DFT results

crystal; symmetry; functional; remark; result
Cs3SrCu4(SO4)8; P1; r2SCAN+U; the magnetic order is undecided; "maximum on-site magnetic moment 1.03 μ_B; magnetization 0.05 T; energetic preference for ferromagnetism over the lowest-lying alternative ordering -2 meV per magnetic atom"
Ga7Nb8BO32; Cm, No. 8; r2SCANh; -; E_f -2.6 eV/atom